First-principles data

According to AM05, MoPtZn (P4mm) has a V/N of 14.5 A^3/atom.